DFT results

Q: What does r2SCAN give for Na3Ba3AsSb2 [P-62m, no. 189]?
A: The average volume per atom is 34 Å³ per atom.

Task: estimate the r2SCAN result for the (110) surface plane of Fr2NbBr6 [Fm-3m, no. 225] (7.6 Å thick).
Answer: surface energy γ 0.1 J m-2

Q: What does PBEsol+DMFT give for a neutral Cr-on-Mn antisite in MnCr2Se4 [P-1] (28-atom cell)?
A: The largest screened d-shell local moment in the paramagnetic phase is 4.540 Bohr magnetons and the largest instantaneous d-shell moment m_inst is 4.596 Bohr magnetons.

Q: What does r2SCAN give for the (11-20) surface plane of MnFe2Ni [P-6m2, no. 187] (6.1 Å thick) (remark: doubtful)?
A: The workfunction is 3.9 eV.

Q: What does HSE06 give for Al2B5N7 [C2, no. 5]?
A: The heat of formation is -1.1 eV per atom.

Task: estimate the HSE03 result for NbSnTe2SSe [Pm, no. 6].
Answer: calculated band gap 0.0 eV

Task: estimate the r2SCAN result for the (001) surface plane of PtCu5 [P2/m, no. 10] (12.5 Å thick).
Answer: calculated band gap 0.0 eV

Q: What does HSE06 give for the (110) surface plane of SrAg2Al2 [P4/nmm, no. 129] (6.6 Å thick) (remark: doubtful)?
A: The DOS near E_F (about ±0.2 eV) is 0.391 states/eV per atom.